DFT results

| Formula | Symmetry | Case | Functional | Nearest-neighbor distance of S in bulk, q = +1 [Å] | Lowdin charge of S, bulk defect in charge state +1 [e] |
|---|---|---|---|---|---|
| cubic GaP | No. 216 | substitutional S on the P site at the Ga-core 30° Shockley partial, Burgers vector 1/6⟨112⟩, line along ⟨110⟩, glide plane (111), core structure: glide set, with its core atoms paired along the line, one defect per 15.4 Å of line | r2SCAN | 2.45 | -0.10 |